First-principles data

According to BEEF-vdW, RhPoBr [C2/m] has a lowest optical phonon at the zone centre (negative if imaginary) of 60.41 cm⁻¹.
At the PET-OMat-S (machine-learned potential) level, Sc2Au4ZnGa [R-3m, #166] shows a lowest optical phonon at the zone centre (negative if imaginary) of 36.84 cm⁻¹.
At the PBEsol level, Ag2Au2AsF [Fdd2, #43] shows a lowest optical phonon at the zone centre (negative if imaginary) of 20.91 cm⁻¹.
According to PET-OMat-S (machine-learned potential), Co2NiAl3 [P3m1, #156] has a lowest optical phonon at the zone centre (negative if imaginary) of 79.41 cm⁻¹.
According to PBEsol, Pb5SnS4Se2 [P-3m1, #164] has a lowest optical phonon at the zone centre (negative if imaginary) of 24.95 cm⁻¹.
At the PBEsol level, FeRh2Ge [I4/mmm, #139] shows a lowest optical phonon at the zone centre (negative if imaginary) of 105.9 cm⁻¹.
At the PET-OMat-S (machine-learned potential) level, GdCr2Si2 [I4/mmm, #139] shows a lowest optical phonon at the zone centre (negative if imaginary) of 54.80 cm⁻¹.
According to PBEsol, HfV2P [Cmcm, #63] has a lowest optical phonon at the zone centre (negative if imaginary) of 106.7 cm⁻¹.
According to PBEsol, Sr2CaIr [Pnma, #62] has a lowest optical phonon at the zone centre (negative if imaginary) of 43.70 cm⁻¹.
At the PBEsol level, Sr2HfSnO6 [I4/m, #87] shows a lowest optical phonon at the zone centre (negative if imaginary) of -75.07 cm⁻¹, a mean electronic relative permittivity of 4.264, a long-wavelength refractive index (mean over directions) of 2.065 and a birefringence (extraordinary less ordinary index) of 0.031.
At the PBEsol level, Y2Sc2CSn2 [I4/mmm] shows a lowest optical phonon at the zone centre (negative if imaginary) of 87.39 cm⁻¹.
According to PBEsol, CoCu2Al4 [R-3m, #166] has a lowest optical phonon at the zone centre (negative if imaginary) of 68.35 cm⁻¹.
According to PBEsol, Pt6Ni5P [Immm] has a lowest optical phonon at the zone centre (negative if imaginary) of 62.97 cm⁻¹.
According to PBEsol, TiV2 [I4/mmm, #139] has a lowest optical phonon at the zone centre (negative if imaginary) of 187.6 cm⁻¹.
At the PET-OMat-S (machine-learned potential) level, MgSc2Ni [P4/mmm, #123] shows a lowest optical phonon at the zone centre (negative if imaginary) of 131.1 cm⁻¹.
According to SevenNet-0 (machine-learned potential), Ti3MoRh2 [P4/mmm, #123] has a lowest optical phonon at the zone centre (negative if imaginary) of 39.64 cm⁻¹.